First-principles data

InGaPSb [P3m1, trigonal], (11-20) surface, d_slab = 4.2 Å; PBEsol+D3(BJ); ionization potential (IP) 5.27 eV
MnNiS4 [C2/m, monoclinic], nanosheet, number of layers: 1; r2SCAN meta-GGA; ionization potential (IP) 5.89 eV
RaSr2F6 [I4/mmm, tetragonal], (100) surface, d_slab = 8.4 Å; HSE06 hybrid DFT; ionization potential (IP) 7.84 eV
MgGeN2 (magnesium germanium nitride) [I-42d, tetragonal], (110) surface, d_slab = 5.0 Å; DFT-LDA; ionization potential (IP) 5.21 eV
RbTiSe2, (001) film, about 8 Å thick (on the ordered crystal's own axes), with Te for the outermost Se; DFT-LDA; ionization potential (IP) 4.31 eV
Cs4KAu5 [P4/mmm, tetragonal], (110) surface, d_slab = 5.9 Å; r2SCAN meta-GGA; ionization potential (IP) 3.37 eV
Hg2SnSiAs4 [I-4, tetragonal], (100) surface, d_slab = 12.0 Å; HISS; ionization potential (IP) 5.50 eV
In2MnZr2Se6 [C2/m, monoclinic], (110) surface, d_slab = 10.9 Å; r2SCAN meta-GGA; ionization potential (IP) 5.13 eV
ZnBi2F8 [C2/m, monoclinic], (010) surface, d_slab = 7.3 Å; HISS; ionization potential (IP) 9.11 eV
Pt2Se3Te [P2_1/m, monoclinic], nanosheet, number of layers: 1; r2SCAN+D3(BJ); ionization potential (IP) 5.45 eV
Ga4AlP3As2 [R3m], (11-20) surface, 5.9 Å film; HISS+SOC; ionization potential (IP) 6.01 eV
rock-salt gallium mononitride, (110) surface, d_slab = 10.5 Å; HSE12; ionization potential (IP) 5.40 eV [expt.: GaN (P63mc): ionisation energy 7.5 eV (p-type; sum of electron affinity and band gap)]
Gd2Ge2O7 [C2/m], (110) surface, 5.5 Å film; HSE06 hybrid DFT; ionization potential (IP) 7.50 eV
KLi2AsBr6 [R-3, rhombohedral], (11-20) surface, d_slab = 13.4 Å; DFT-LDA; ionization potential (IP) 6.88 eV
pyrite-type SnN2, (001) surface, d_slab = 12.7 Å; optB86b-vdW; ionization potential (IP) 4.35 eV
InGaPAs [Pmm2, orthorhombic], (010) surface, d_slab = 14.2 Å; DFT (PBEsol); ionization potential (IP) 4.86 eV
Sr3BeN2O [P4/mmm], (110) surface, 5.3 Å film; r2SCAN meta-GGA; ionization potential (IP) 2.74 eV
CaO2 (calcium dioxide) [C2/c, monoclinic], (010) surface, d_slab = 7.1 Å; DFT-LDA; ionization potential (IP) 4.47 eV
K4ThO4 [C2/m], (010) surface, 7.5 Å film; HSE06 hybrid DFT; ionization potential (IP) 3.39 eV
Ta2Cr2O11 [R-3m, rhombohedral], nanosheet, 2L; TM; ionization potential (IP) 8.35 eV
Mg2Cd3S5 [R-3m, rhombohedral], (11-20) surface, d_slab = 7.5 Å; DFT-LDA; ionization potential (IP) 5.44 eV
Na3LuCl6 [R-3, rhombohedral], (10-10) surface, d_slab = 8.1 Å; DFT (PBEsol); ionization potential (IP) 6.93 eV
BiAs3S6 [P21/m], sheet, 1 layer; optB86b-vdW; ionization potential (IP) 5.42 eV
MgCu2GeSe4 [I-42m, tetragonal], (100) surface, d_slab = 5.7 Å; HSE06 hybrid DFT; ionization potential (IP) 6.17 eV